MnSeF (space group No. 156), under +0.75% shear between [11-20] and [1-100] by r²SCAN+rVV10 => magnetic moment per atom 1.33 μB per atom
B5N2P2As (space group No. 119), uniaxially strained by -3% along [001] by HSE06 => a 3.010 Å, c 20.62 Å, density 3.892 g/cc, mean nearest-neighbor separation 1.785 Å, minimum first-shell distance around As 1.959 Å, first-shell As bond distance (max.) 1.959 Å